At the SCAN+rVV10 level, cubic Li2CaGe(110) (Fm-3m, No. 225) (13.9 Å film) (remark: doubtful) shows a work function of 2.9 eV.

At the GGA-PBEsol level, a neutral V_Si center (site 2 of 3) in tetragonal Si7C (I-42m, No. 121) (32-atom cell, Si-rich) shows a defect formation energy of 3.3 eV.